Task: estimate the PBE0-D3(BJ)//ωB97X-D3(BJ) result for an intermediate of the gas-phase ligand exchange Ta((CH3)3CN)(N(CH3)2)3 + SiH2Cl2 → Ta((CH3)3CN)(N(CH3)2)2Cl + SiH2ClN(CH3)2 (singlet, with both the old and the new bonds) (remark: not checked against measurements).
Answer: enthalpy at 298 K relative to the separated reactants -42.1 kJ/mol

Q: What does r2SCAN on r2SCAN+rVV10 geometries give for a C atom (bonded to 3 H and Hf) of intact adsorbed Hf(MeCp)2Me(OMe) on OH-terminated amorphous Al2O3 (7.2 OH nm⁻²) (θ = 0.45 nm⁻²) (remark: one small patch, and a learned potential made the glass; the surface is metastable, as it has a lower form; a bond of the surface opens)?
A: The Bader charge of C (ground state) is -0.46 e, the Bader charge of C (with the core hole, counting its charge) is -1.20 e and the adsorbate's gain of Bader electrons with the core hole (which overstates the charge transfer) is 0.08.

Task: estimate the optB88-vdW//rev-vdW-DF2 result for the reaction AlH3(N(CH3)3)* → AlH3* + N(CH3)3* on Al-terminated Al3Ta(110) precovered with 17.2 Al per nm² (A = 1.4 nm²) (remark: the same calculation in rev-vdW-DF2 missed its lab check on clean surfaces' barriers).
Answer: activation barrier from the adsorbed reactant 0.76 eV, energy of the transition state relative to the gas-phase reactant 0.02 eV and energy of the transition state less that on the clean surface, both relative to the gas 1.01 eV

Task: estimate the HSE06 result for an oxygen interstitial in m-ZrO2 (net spin moment: 1 μB for charge -1, 0 μB for charge -2) (remark: one charge is never the lowest (negative U)).
Answer: mass-weighted displacement ΔQ between the charge states (-1/-2) 3.56 amu^½ Å and largest displacement of an atom between the charge states (-1/-2) 0.39 Å

Task: estimate the r2SCAN result for a Zn atom (bonded to 4 O; 3.50 Å from the defect) at interstitial H (charge -1; as H on metal; nearest metals Ga at 1.5 Å, Ga at 2.7 Å, Ga at 2.8 Å, Ga at 3.2 Å and Zn at 3.4 Å) in amorphous Ga-Zn oxide (Ga:Zn = 5:1) (remark: such values missed their lab check; a learned potential made the glass; usually not the lowest form at this charge; the sign means little, as η is near 1).
Answer: quadrupole coupling C_Q of ⁶⁷Zn -19.6 MHz and field-gradient asymmetry η 0.92

Task: estimate the BEEF-vdW on rev-vdW-DF2 geometries result for an ordered monolayer of the carboxylic acid C8H8O2 (R-COOH → RCOO* + H*, R = benzyl, H* on a surface anion) on bare (001)-oriented monoclinic HfO2 surface (remark: not checked against measurements; the surface may rebuild to a lower form; a small difference, which magnifies errors; at one density or more, includes a rearrangement of the surface).
Answer: reaction energy per added molecule (on going from 2.53 to 3.79 per nm², negative if favourable) -1.3 eV

Q: What does r2SCAN-D4//rev-vdW-DF2 give for solid Co(C7H10N2)2(C8H5F3NO)2 (C7H10N2 has SMILES CN(C)c1ccncc1, C8H5F3NO has SMILES [O-]C(=Cc1ccccn1)C(F)(F)F) (molecular crystal, space group P-1, 1 formula unit per primitive cell) (remark: the same calculation in rev-vdW-DF2 missed its lab check on differences between like compounds; melting and decomposition are ignored; this method overstates metal-organics' vapor pressures, on average over tenfold; a free molecule has an imaginary mode; a very soft mode may overstate the entropy and pressure)?
A: The log10 of the vapor pressure in Pa (25 °C) is -15.2, the log10 of the vapor pressure in Pa (275 °C) is 1.6, the log10 of the vapor pressure in Pa (325 °C) is 3.3, the log10 of the vapor pressure in Pa (375 °C) is 4.7 and the sublimation temperature at a vapor pressure of 1 Torr is 562 K.

Q: What does r2SCAN give for an O atom (bonded to 2 In, 1 Ga and 1 Zn; 3.42 Å from the defect) at an O vacancy (charge 0; the missing O was bonded to 2 In, 1 Ga and 1 Zn; nearest metals In at 1.7 Å, Ga at 1.8 Å, Zn at 2.2 Å, In at 2.4 Å and In at 3.4 Å) in non-crystalline In–Ga–Zn oxide with [In]:[Ga]:[Zn] = 3:2:1 (remark: not checked against measurements; a learned potential made the glass; with the core hole its sign may differ)?
A: The initial-state O 1s binding-energy shift (relative to its element's mean in the defect-free film) is -0.15 eV and the initial-state O 1s binding-energy shift (relative to the same atom without the defect) is 0.09 eV.

Q: What does LDA give for phosphorus-doped TiO2 (anatase) with titanium vacancies (Ti sites per 16 f.u.: 4 substituted, 1 empty) (most stable of the configurations tested, unstressed P1 structure, axes as in ideal anatase with a ≤ b, single-domain constant-strain values at 0 K) (remark: the same calculation in r2SCAN+rVV10 missed its lab check)?
A: The mean static permittivity is 20.9, the static permittivity along a is 26.8, the static permittivity along b is 21.2 and the static permittivity along c is 14.7.

Q: What does rev-vdW-DF2 give for Co_1/α-MoO3(010) (adatom on the bare support) (unreacted adsorbed state) (remark: the same calculation in r2SCAN+rVV10 missed its lab check; an atom lies within the surface)?
A: The binding energy against the free atom (positive if bound) is 4.49 eV.

Task: estimate the PBE0-D3(BJ)/SMD//B3LYP-D4 result for the aqueous reaction NH2OH + H16OSi10 (SMILES O[SiH]1[SiH]2[SiH2][SiH]3[SiH2][SiH]([SiH2]2)[SiH2][SiH]1[SiH2]3) → H17NO2Si10 (SMILES NO[Si]1(O)[SiH]2[SiH2][SiH]3[SiH2][SiH]([SiH2]2)[SiH2][SiH]1[SiH2]3) + H2 (undissociated molecules at 1 mol/L in pure water, no explicit solvent) (remark: checked against only a few measurements).
Answer: Gibbs energy of reaction at 25 °C -56.1 kJ/mol

Task: estimate the HSE06 on r2SCAN geometries result for an O atom (bonded to 3 In and 1 Ga; to 2 In and 1 Ga without the defect; 2.82 Å from the defect) at interstitial H (charge -1; as a hydroxyl; nearest metals Ga at 2.2 Å, In at 2.6 Å, Ga at 2.8 Å, Ga at 2.8 Å and Ga at 3.1 Å) in amorphous In-Ga-O with In:Ga = 1:5 (remark: such values missed their lab check; a learned potential made the glass; metals trap two of the electrons, and in HSE06 such forms are almost never as stable as charge +1; includes a lasting rearrangement of the glass; the sign means little, as η is near 1).
Answer: quadrupole coupling C_Q of ¹⁷O -2.68 MHz

Task: estimate the transition-state theory with Eckart tunneling on PBE0-D3(BJ)//ωB97X-D3(BJ) result for the gas-phase protolysis GeCl4 + (CH3)2NNH2 → GeCl3NHN(CH3)2 + HCl (remark: the same calculation in ωB97M-V missed its lab check on rates).
Answer: log10 of the rate constant in cm³ molecule⁻¹ s⁻¹ (100 °C, high-pressure limit) -22.3, log10 of the rate constant in cm³ molecule⁻¹ s⁻¹ (200 °C, high-pressure limit) -20.8, log10 of the rate constant in cm³ molecule⁻¹ s⁻¹ (300 °C, high-pressure limit) -19.8 and log10 of the rate constant in cm³ molecule⁻¹ s⁻¹ (400 °C, high-pressure limit) -19.1

Task: estimate the PBEsol result for SrTiO3 (perovskite, 8 f.u. cell, 2 Bi in place of Sr, 2 Sc in place of Ti) (single SQS, unstressed, space group Cc (No. 9)) (remark: not checked against measurements).
Answer: lowest zone-center optical phonon (40-atom cell, no LO-TO splitting) 41 cm-1 and highest zone-center optical phonon (40-atom cell, no LO-TO splitting) 791 cm-1

Task: estimate the HSE06 on r2SCAN+rVV10 geometries result for monolayer AlS (GaSe type) on monolayer HfS2, antiparallel-stacked, AbC AccA (stacking order: bottom → top, anions: uppercase, in-plane lattices: strained to match) (remark: not checked against measurements).
Answer: computed band gap 1.65 eV

Q: What does HSE06 give for a substitutional potassium impurity at the aluminum site in ordered In0.5Al0.5P [P-4m2]?
A: The emission width at 300 K (electron capture at charge -1) is 0.29 eV.

Task: estimate the PBEsol result for the band of the antisymmetric N-H stretch of hydrogen-bonded NH2 bonded to Si (one mode per cell) at the reacting site after the step Ru(chd)(CO)3 → Ru(chd)(CO)2* + CO (chd = 1,3-cyclohexadiene) on β-Si3N4(0001) with 6.0 NH2 and 6.0 NH per nm² (1.5 nm² cell) (remark: such values missed their lab check in r2SCAN+rVV10; the product may have lower forms).
Answer: harmonic wavenumber 3518 cm-1

Q: What does PBEsol give for polar orthorhombic (Pca21) Hf0.5Zr0.5O2 with Pr on 12.5% of the cation sites and compensating vacancies on 3.12% of the O sites (stress-free, one quasi-random Hf14Zr14Pr4O62 cell, single domain, axis 1 the long one and 3 along the polarization as counted from fluorite) (remark: not checked against measurements)?
A: The piezoelectric constant d33 is -1.9 pm/V, the piezoelectric constant d31 is 1.4 pm/V, the piezoelectric constant d32 is -2.9 pm/V, the piezoelectric constant d15 is 3.7 pm/V, the piezoelectric constant d24 is 11.0 pm/V and the piezoelectric constant d33,f of a clamped film (along c) is -2.55 pm/V.

Q: What does dielectric-dependent range-separated hybrid r2SCAN give for Zn on In's site beside a vacancy of Se in free-standing monolayer InSe (remark: such values missed their lab check)?
A: The transition level above valence band (+1/0) is 1.34 eV, the transition level below conduction band (+1/0) is 1.84 eV, the transition level relative to the vacuum level (+1/0) is -5.60 eV, the transition level above valence band (0/-1) is 1.72 eV, the transition level below conduction band (0/-1) is 1.46 eV and the transition level relative to the vacuum level (0/-1) is -5.23 eV.

Q: What does r2SCAN give for Cr migration by the interstitial mechanism in zinc-blende InP [F-43m] (path: the lowest for long-range travel, charge +1) (remark: this method missed its lab check)?
A: The migration barrier at a hydrostatic volume change of -1.5% is 0.780 eV, the migration barrier at a hydrostatic volume change of +1.5% is 0.787 eV, the migration barrier at -2% biaxial strain in the (001) plane in the most favourable orientation is 0.750 eV, the migration barrier at +2% biaxial strain in the (001) plane in the most favourable orientation is 0.755 eV, the migration barrier at -1% strain under uniaxial stress along [110] in the most favourable orientation is 0.772 eV and the migration barrier at +1% strain under uniaxial stress along [110] in the most favourable orientation is 0.779 eV.

Task: estimate the HSE06 on r2SCAN geometries result for an In atom (bonded to 6 O; 3.86 Å from the defect) at an O vacancy with one H 2.4 Å away (charge -1; as H on metal; the missing O was bonded to 2 In, 1 Ga and 1 Zn; the metals nearest to the vacant site are In at 1.5 Å, In at 1.8 Å, Zn at 2.6 Å, Ga at 2.9 Å and Zn at 3.7 Å) in non-crystalline In–Ga–Zn oxide with [In]:[Ga]:[Zn] = 5:1:3 (remark: such values missed their lab check, which had only other elements; a learned potential made the glass; it may ionize in a larger cell; metals trap two of the electrons, and in HSE06 such forms are almost never as stable as charge +1).
Answer: quadrupole coupling C_Q of ¹¹⁵In -341 MHz

Task: estimate the RPBE on rescaled PBEsol geometries result for atomic hydrogen adsorbed on the (111) surface of Rh [Fm-3m] (hydrogen coverage of one atom per 8.0 Å of step, on unreconstructed vicinal (332) with terraces of width 12.3 Å and close-packed B steps exposing triangular microfacets) (remark: the same calculation in r2SCAN+rVV10 missed its lab check; the binding is too near zero to tell its sign).
Answer: binding energy to the step (from its best terrace site to its best step site, positive if it gathers at steps) 0.03 eV, change in the step energy per length (on moving the H from the terrace to the step) -3 meV/Å, log10 of the ratio of its best step site's occupancy to its best terrace site's (dilute Boltzmann estimate at 25 °C) 0.5, log10 of the ratio of its best step site's occupancy to its best terrace site's (dilute Boltzmann estimate at 200 °C) 0.3 and log10 of the ratio of its best step site's occupancy to its best terrace site's (dilute Boltzmann estimate at 400 °C) 0.2

Task: estimate the r2SCAN+rVV10 result for the band of the Si-H stretch of SiH bonded to two Ge and Si (one mode per cell) at the reacting site after the step BH3(g) → BH2* + H* (at the two atoms of one dimer (bare Si and bare Si)) on clean 2×1-reconstructed Si0.25Ge0.75(001) surface (simulation cell of 2.5 nm²) (remark: the product may have lower forms).
Answer: harmonic wavenumber 2121 cm-1, anharmonic wavenumber (Morse estimate) 2040 cm-1 and harmonic wavenumber with D in place of H 1525 cm-1

Q: What does HISS give for Bi on B's site in cubic BAs [F-43m] (net spin 0 μB at charge +2 and 1 μB at charge +1) (remark: such values missed their lab check)?
A: The emission width at 0 K (electron capture at charge +2) is 0.13 eV and the emission width at 0 K (hole capture at charge +1) is 0.13 eV.

Q: What does r2SCAN+rVV10 give for a bilayer of α-In2Se3-type Al2Te3 (fourfold side down) in AbBcA CbBaC stacking (sites lettered from the bottom, anions in capitals) (remark: not checked against measurements; rough, as the gap is nearly or fully closed)?
A: The energy relative to AbBcA BaAcB stacking is 1.65 meV per unit cell, the electrostatic potential step (vacuum above minus below) is -2517.0 mV and the electron transfer from the lower layer to the upper is -7.06 ×10¹² cm⁻².

Q: What does r2SCAN give for the bound vacancy–chlorine pair in W [Pm-3n] (lowest in energy of the symmetry-distinct W sites, Cl–W coordination number 8)?
A: The Bader charge of Cl is -0.83 e and the Bader volume of Cl is 14.5 Å³.

Task: estimate the rev-vdW-DF2 result for an O2 surface species on C54-TiSi2(131) with Si and Ti in the outermost layer (axis lengths a < b < c) (remark: this method missed its lab check; some starts fell apart, so it may be short-lived).
Answer: adsorption energy (negative if bound) -3.19 eV and formation energy (against H2O(g) and H2(g)) 1.66 eV

Task: estimate the rev-vdW-DF2 result for an ordered monolayer of the phosphonic acid C12H24F3O3P (R-PO(OH)2 → RPO3H* + H*, R = 12,12,12-trifluorododecyl, H* on a surface anion) on TiO2(101) (anatase, clean surface) (molecules packed at 2.58 per nm², 1 to a cell) (remark: not checked against measurements).
Answer: reaction energy per molecule (from the uncoated surface and the gas, negative if favourable) -3.18 eV and reaction energy per area (from the uncoated surface and the gas, negative if favourable) -8.2 eV/nm²

Q: What does PBE0-D3(BJ)/SMD//B3LYP-D4 give for OH⁻ attack, with N(CH3)4⁺, on the Si-Si bond of SiH2-Si in water, at an edge site of a ten-atom Si cluster capped with H that models a Si(100) surface (reactants plus 3 explicit H2O, preformed etchant complex conc. 1 M, associative mechanism) (remark: this method missed its lab check)?
A: The Gibbs energy barrier at 25 °C (largest rise from the reactants or any minimum reached first) is 45.0 kJ/mol and the log10 of the Eyring rate per bond in s⁻¹ (25 °C, 1 mol/L of preassociated etchant) is 4.9.

Q: What does transition-state theory on rev-vdW-DF2//r2SCAN+rVV10 give for the reaction O-H* + ZrBr4 → O-ZrBr3* + HBr (first ligand exchange) on α-cristobalite SiO2(101) at a hydroxyl coverage of 4.9 nm⁻² (one OH per silanol Si) (simulation cell of area 1.63 nm²) (remark: r2SCAN+rVV10 missed its lab check on barriers)?
A: The log10 of the rate constant of crossing the barrier in s⁻¹ (from the adsorbed state, 300 °C) is 7.7 and the log10 of the rate constant of crossing the barrier in s⁻¹ (from the adsorbed state, 400 °C) is 8.4.

Q: What does B3LYP-D4/C-PCM give for the second intermediate in the aqueous cleavage of the Ge-H bond of GeH3-H by OH⁻ with N(CH3)4⁺ (3 further explicit waters, etchant at 1 mol/L, its parts already together, associative path; at this point: with the bond broken and a new group on the center)?
A: The Ge-H distance (bond to the leaving group) is 3.636 Å, the Ge-O distance (new bond) is 1.815 Å and the angle between the new bond and the bond to the leaving group is 38 degrees.

Q: What does r2SCAN+rVV10 give for antipolar orthorhombic (Pbca) HfO2 with Sc on 12.5% of the cation sites and W on 6.25% of the cation sites (stress-free, one quasi-random Hf26Sc4W2O64 cell)?
A: The volume per cation site is 32.62 Å³.